clean bixbyite Y2O3(111) surface, surface Y atom (bonded to 5 O, and to Cl of the adsorbate; 0.9 Å below the adsorbate-free surface's top heavy atom; one of 3 alike) beside reacted SiMe3Cl (split into C3H9Si (on O and Y) and Cl (on Y)), at a coverage of 0.52/nm²; HSE06 ΔSCF on r2SCAN+rVV10 geometries (remark: its lab check passed, but had no case like this; its calibration, in a metal, may not carry over; other products may be lower; less sure for a transition metal in a compound); Y 3d5/2 BE (vs. E_vac of the adsorbate-free surface, one-point calibration to experiment) 161.14 eV
OH-terminated α-cristobalite SiO2(101) bearing 4.9 single Si–OH groups per square nanometer, Y atom (in C10H10O3Y; bonded to 8 C, and to 2 O of the surface) of the adsorbed product of the step O-Y(C5H5)2* + O3 → O-Y(C5H5)(C5H5O3)* (earlier: YCp3 binds at O-H and loses Cp as CpH), at a coverage of 0.61/nm²; HSE06 ΔSCF on r2SCAN+rVV10 geometries (remark: its lab check passed, but had no case like this; its calibration, in a metal, may not carry over; the product may have lower forms; less sure for a transition metal in a compound); Y 3d5/2 BE (vs. E_vac of the adsorbate-free surface, one-point calibration to experiment) 162.57 eV